Computed values

At the r²SCAN+rVV10 level, the reaction C4H7O2* + H* → C3H8 + CO2* at a full inhibitor layer of butanoic acid (bound by nPrCOOH + OH* → C4H7O2* + H2O; 3.4 per nm²) on amorphous SiO2 with 4.1 OH per nm² (1.45 nm² cell) (remark: one patch of a glass that a learned potential made; the slab has a lower form) shows a dTS(H–C) of the bond formed in the reaction of 1.23 angstrom, an interatomic C–C distance at the TS for a bond that breaks of 2.04 angstrom, a dTS(O–H) of the bond cleaved in the reaction of 1.52 angstrom and a minimum possible magnitude of the transition state's imaginary frequency of 646 cm⁻¹.